Cd5ZnS5Se (space group Cm), neutral Cd vacancy (site 2 of 5), 36-atom cell, from the pure elements; N12 (remark: doubtful: it includes the strain energy of another functional's geometry); defect formation energy 4.01 eV
TiMoCN (space group P$\bar{3}$m1); DFT-r2SCAN; electronic density of states near the Fermi level (within about 0.4 eV) 0.496 states/eV per atom
YbPd$_{2}$Si (space group Pnma); DFT-r2SCAN; calculated electronic band gap 0.00 eV
Ca$_{3}$Au$_{9}$Sn$_{2}$ (space group C2/m), Sc atom occupying a Ca lattice site (Sc$_{\mathrm{Ca}}$) (18-fold site), on 1 of 6 sublattice sites; SG4; electronic density of states near the Fermi level (within about 0.4 eV) 0.401 states/eV per atom
MgSc$_{4}$AgZn$_{2}$ (space group R$\bar{3}$m), (11$\bar{2}$0) surface plane, d$_{slab}$ = 11.9 Å; DFT-r2SCAN; E$_{surf}$ 1.32 J/m^2
Ti$_{2}$InN MAX phase, (11$\bar{2}$0) surface plane, d$_{slab}$ = 7.6 Å; DFT (LDA); vacuum work function 3.43 eV
V$_{3}$Ag$_{2}$SbS$_{6}$ (space group P31m), P atom occupying a S lattice site (P$_{\mathrm{S}}$) (3-fold site), on 1 of 18 sublattice sites; r2SCAN+SOC; electronic density of states near the Fermi level (within about 0.4 eV) 0.569 states/eV per atom
SnSi$_{4}$C (space group Imm2), (100) surface plane, d$_{slab}$ = 3.6 Å; DFT-PBEsol; VBM depth below vacuum 5.08 eV